Task: estimate the PBEsol result for the Pb(In) defect (site 2 of 2) in indium gallium aluminum oxide (In₂GaAlO₆) (R3, no. 146) (1/8 substitution).
Answer: a-axis lattice constant 5.200 Å, cell parameter along the c axis 14.13 Å, mean dopant-site bond length (CN = 6) 2.332 Å and relative variation of the volume per atom 1.462 %

Task: estimate the PBEsol result for the (10-10) surface of wurtzite AlSb (P63mc) (3.8 Å film).
Answer: conduction band minimum below the vacuum level 3.42 eV
Measurements on AlSb (F-43m) find an electron affinity of 3.64 eV.

Q: What does HSE06 give for lutetium scandium gallium oxide (LuScGa₂O₆) (P3̄m1, no. 164)?
A: The calculated band-gap energy is 4.54 eV.

Task: estimate the LDA result for C38-type manganese aluminum germanide (remark: doubtful: it includes the strain energy of another functional's geometry).
Answer: formation energy -0.20 eV/atom

Q: What does PET-OMAD-S (machine-learned potential) give for a 2D sheet of BiInSb₂Te₆ (Cm, no. 8) (number of layers: 1) (remark: doubtful: it includes the strain energy of another functional's geometry)?
A: The formation energy is -0.16 eV/atom.

Q: What does PW91 give for the (110) surface plane of rock-salt manganese monoxide (Fm3̄m, no. 225) (slab thickness = 9.4 Å) (remark: not the ground state)?
A: The calculated band-gap energy is 0.00 eV.
When bulk MnO (manganosite, Fm-3m) is measured, the band gap is 3.6 eV.

Task: estimate the r2SCAN result for the O(N) defect (next to 2 Nb and 4 Ta) in tantalum niobium nitride (TaNbN₂) (Pmm2, no. 25) (25% O-doped) (remark: doubtful).
Answer: density of states within about 0.4 eV of the Fermi energy 0.306 states/eV per atom

Task: estimate the LDA result for the Hᵢ⁰ defect in Pt-Tl compound PtTl₂ (I4/mcm, no. 140) (24-atom supercell, Tl-rich conditions) (remark: doubtful: it includes the strain energy of another functional's geometry).
Answer: ΔEf -0.02 eV

Task: estimate the PW91 result for a neutral Ga-on-Te antisite in a sheet of GaTe (36-atom cell) (remark: doubtful).
Answer: electron work function 4.59 eV

Task: estimate the PBEsol result for the (100) surface plane of Co₂GeSi (P2₁, no. 4) (slab thickness = 9.1 Å) (remark: doubtful: it includes the strain energy of another functional's geometry).
Answer: γ_surf 1.79 J/m²

Q: What does PBEsol give for the (010) surface of Hf4ZnSn (C2/m) (5.4 Å film)?
A: The γ_surf is 2.02 J/m².

Q: What does vdW-DF-cx give for BeNi (Pm-3m) (remark: doubtful: it includes the strain energy of another functional's geometry)?
A: The formation energy is -0.52 eV/atom.

Q: What does LDA give for a 2D sheet of orthorhombic germanium monoselenide (3L) (remark: doubtful)?
A: The cleavage energy Ecl is 0.40 J/m².

Task: estimate the PBEsol result for the (112̄0) surface plane of HgZnSSe (P3m1, no. 156) (slab thickness = 6.0 Å).
Answer: conduction band minimum below the vacuum level 4.18 eV

Task: estimate the PBE result for the (112̄0) surface plane of Ag₂LiCl₂Br (P3m1, no. 156) (slab thickness = 7.7 Å).
Answer: calculated Eg (direct) 2.286 eV

Task: estimate the LDA result for the As(Ge) defect (next to 1 Si and 3 Sn) in Sn₂SiGe₃ (P3m1, no. 156) (1/12 substitution).
Answer: density of states within about 0.4 eV of the Fermi energy 0.142 states/eV per atom